Calculated properties

Mg2PbS3(11-20) surface (No. 164), 5.7 Å thick film / WC / E_vac − E_VBM: 4.52 eV